Crystal; Case; Method; Remark; Result
clean RuAl(110); "surface Ru atom (bonded to 6 Al and 4 Ru, and to Cl of the adsorbate; 0.1 Å above the adsorbate-free surface's top heavy atom; one of 2 alike) beside intact adsorbed SiH2Cl2, surface concentration Γ = 1.00 nm⁻²"; r2SCAN ΔSCF on r2SCAN+rVV10 geometries; "its lab check passed, but had no case like this; its calibration, in a metal, may not carry over; at best metastable, as a reacted form is lower"; Ru 3d5/2 XPS peak position on a Fermi-referenced binding-energy scale calibrated with one measured line 278.67 eV
amorphous In-Ga-Zn oxide (In:Ga:Zn = 3:1:2); O atom (bonded to 2 In and 2 Zn at 2.04 to 2.19 Å), defect-free, quenched sample 6; HSE06 on r2SCAN geometries; "such values missed their lab check; a learned potential made the glass"; ¹⁷O NMR quadrupolar coupling parameter C_Q -4.15 MHz
H_i in a-In-Ga-Zn-O (In:Ga:Zn = 3:1:1); averaged over samples, EF at the CBM, relative to ½H2; HISS; "a learned potential made the glass; the activation energy is too high, to judge by measurements"; formation energy of the most stable site plus percolation barrier for migration, charge +1 0.42 eV
gas-phase reaction SiCl3OCH(CH3)2 → CH3CHCH2 + SiCl3OH; -; CCSD(T)//PBE0-D3(BJ); the same calculation in ωB97M-V missed its lab check on main-group barriers; enthalpy barrier at 298 K for one step 229.9 kJ mol⁻¹
gas-phase reaction WCl5(OH) → WCl4(OH) + Cl; -; PBE0-D3(BJ); -; "DH_298 (bond dissociation enthalpy) 211.5 kJ mol⁻¹; ΔS of reaction at T = 298 K and p = 1 bar 142 J/(mol K)"
the gas-phase reaction Sb(OH) → Sb + OH; -; a collision-limit estimate on ωB97M(2)//PBE0-D3(BJ); not checked against measurements; "log10 of an upper bound on the high-pressure rate constant in s⁻¹ at 200 °C -17.9; log10 of an upper bound on the high-pressure rate constant in s⁻¹ at 300 °C -12.2; log10 of an upper bound on the high-pressure rate constant in s⁻¹ at 400 °C -8.1"
organosilicate glass (SiCOH) with 25% of the bridging O atoms replaced by CH2 (Si32C16O48H32 supercell); reaction Si-O + H2O → Si-OH + H-O of one molecule with one Si-O bond, for one 1.63 Å Si–O bond chosen for its low-energy transition state, attacked Si coordinated by 4 O, leaving O by 2 Si, Si–O–Si angle 134°; PBE0-D3(BJ) on r2SCAN+rVV10 geometries; "not checked against measurements; the glass is a bond-switching model"; relative energy ΔE of the reactant complex (free gas + empty glass = 0) -0.51 eV
non-crystalline In–Ga–Zn oxide with [In]:[Ga]:[Zn] = 2:2:1; In atom (bonded to 5 O at 2.07 to 2.28 Å), defect-free, melt-quenched sample 6; LAK on r2SCAN geometries; "such values missed their lab check, which had only other elements; a learned potential made the glass"; C_Q(¹¹⁵In) -197 MHz
adsorbed Ta(C2H5)Cl4 + adsorbed H → adsorbed TaCl4 + adsorbed C2H6 on Al-terminated Al3Ta(110); -; r2SCAN+rVV10//rev-vdW-DF2; "the same calculation in rev-vdW-DF2 missed its lab check; a lower minimum lies just before the saddle"; activation barrier from reactants adsorbed at infinite separation 0.37 eV
one added water molecule (whole or as two hydroxyls) in amorphous In-Ga oxide (In:Ga = 1:1); charge 0, as two hydroxyls, with O bonded to In at 2.16 Å, In at 2.16 Å, Ga at 2.17 Å, and O bonded to Ga at 2.09 Å, In at 2.18 Å; DFT-r2SCAN; a learned potential made the glass; "harmonic frequency of the defect's highest localized mode with the host clamped 3688 cm^-1; average partial charge of that oxygen from Bader analysis -1.29 e"
NH3 on unpassivated, bare Pd(111); molecular adsorbate, areal density 0.95 nm⁻²; r2SCAN+rVV10; -; "net Bader charge of the adsorbate 0.19 e; work function change upon adsorption -0.94 eV"
diamond cubic Si; Sn-N pair (Sn_{Si}–N_{i}), lowest-energy structure taken separately for each charge; DFT-HSE06; -; "lowest of the three principal elastic dipole components, charge -1, Fermi level pinned to the VBM (positive = lattice dilation) -3.6 eV; middle principal elastic dipole moment at charge -1, Fermi level at VBM (sign convention: positive expands the crystal) 8.6 eV; highest elastic dipole principal value for the defect with charge -1, Fermi level at the top of the valence band (expansion positive) 19.4 eV"
7 C atoms per nm² between two hcp Ru(0001) crystals; bottom layer named first, in-plane close-packed directions parallel; RPBE; "the same calculation in r2SCAN missed its lab check; an idealized interface"; work of separation at the weakest cut 3.90 J/m^2
InGaZnO4 in a low-density amorphous state at 4.75 g/cm³; "O atom (bonded to 2 In, 1 Ga and 1 Zn; 2.92 Å from the defect) at interstitial H (charge +1; as a hydroxyl; nearest metals In at 2.5 Å, In at 2.5 Å, Zn at 2.6 Å, In at 2.7 Å and In at 2.7 Å)"; DFT-r2SCAN; "such values missed their lab check; a learned potential made the glass"; "¹⁷O NMR quadrupolar coupling parameter C_Q -1.41 MHz; EFG tensor asymmetry 0.43"
ZrO2:Al (Pca2₁, 6.25% cation-site substitution, 1.56% of O sites vacant for charge balance); ε_biax = -2%, (001) film, one Zr30Al2O63 SQS, monodomain, axes: 1 long, 3 along P (P = 0 in fluorite); DFT-PBEsol; not checked against measurements; "second-order elastic constant C11 382 GPa; second-order elastic constant C22 387 GPa; second-order elastic constant C33 409 GPa; second-order elastic constant C23 148 GPa; second-order elastic constant C13 123 GPa; second-order elastic constant C12 178 GPa"
organosilicate glass (SiCOH) in porous form (methyl:Si = 2:3, cell formula Si27C18O45H54); reaction Si-O + H2O → Si-OH + H-O of one molecule with one Si-O bond, scission of a representative 1.63 Å bond, with 3 O and 1 C around the attacked silicon and 2 Si subtending 134° at the leaving oxygen; rev-vdW-DF2 on r2SCAN+rVV10 geometries; "not checked against measurements; the glass is a bond-switching model"; relative energy ΔE of the reactant complex (free gas + empty glass = 0) -0.35 eV